Computed values

Crystal	System	Method	Mean bond distance of the stretching bonds [angstrom]
α-cristobalite SiO2(101) with 4.9 single silanols per nm²	band of the O-H stretch of weakly hydrogen-bonded OH bonded to Si (one mode per cell) at the reacting site before the step Si-O-H* + HfCl4 → Si-O-HfCl3* + HCl (earlier: SiCl4 binds at O-H and loses Cl as HCl, then H2O replaces the grafted group's Cl with OH, releasing HCl (three times)), 1.6 nm² cell	rev-vdW-DF2	0.977